DFT results

compound	symmetry	system	method	remark	result
BaHfAs2O8	P-3	-	DFT (PBEsol)	-	bulk modulus K 33 GPa
monoclinic ordered InTe₀.₅S₀.₅	No. 8	-	HSE06+D3(BJ)	-	theoretical band gap 0.92 eV
tetragonal Zn₂ScGe	No. 123	Si_{Ge}, 1 in 8	r2SCAN meta-GGA	-	substitution energy 0.15 eV
tetragonal NiMo₂Ti₃	No. 123	-	EAM (force field)	-	Hill-averaged shear modulus GH 68.51 GPa; E_VRH 178.6 GPa; single-crystal elastic constant C11 224.4 GPa; single-crystal elastic constant C12 120.2 GPa; single-crystal elastic constant C13 121.6 GPa; single-crystal elastic constant C33 190.1 GPa
tetragonal TaNa₃S₄	No. 121	-	DD-RSH-CAM	-	theoretical widest band gap in the vicinity of the Fermi level 5.135 eV; theoretical energy gap between occupied and unoccupied states 5.135 eV
orthorhombic BiNi₂ZrSc₄	No. 69	-	HISS	-	density of states within about 0.4 eV of the Fermi energy 0.603 states/eV per atom
AlCuCoIr	-	(110)-oriented film, about 8 Å thick	HSE03	doubtful	work function 4.67 eV
rhombohedral SnInTe	No. 166	ultrathin sheet, 2 layers	HSEsol	-	theoretical direct band gap 0.634 eV
monazite-type SrSeO₄	-	(001) face, 6.9 Å film	mBEEF	-	ionization potential (IP) 8.02 eV
Pb3SnS4	Pmn21	Se substituting for S (site 2 of 3), 1 in 16	HSE06 hybrid DFT	doubtful: it includes the strain energy of another functional's geometry	substitution energy 0.01 eV
tetragonal HgTl₂SiSe₄	No. 121	Hᵢ⁰, 32-atom cell, from the pure elements	r2SCAN meta-GGA	-	formation energy E_f 1.25 eV
WCo5PtAl	Amm2	-	optPBE-vdW	-	net magnetic moment μ 0.46 μ_B/atom
monoclinic Bi₂Sr₂O₅	No. 11	-	HSE06 hybrid DFT	-	lattice parameter a 7.526 Å; lattice constant b 6.167 Å; lattice parameter c 7.677 Å
monoclinic Ti₅N	No. 15	-	DFT (PBEsol)	-	density of states within about 0.4 eV of the Fermi energy 0.929 states/eV per atom; Γ-point frequency of the computational cell's topmost phonon branch 615.0 cm-1
monoclinic IrBaO₃	No. 15	-	r2SCAN meta-GGA	-	density of states within about 0.4 eV of the Fermi energy 0.588 states/eV per atom
cubic NiCo₃	No. 221	(111) face, 4.0 Å film	r2SCAN meta-GGA	-	work function 5.00 eV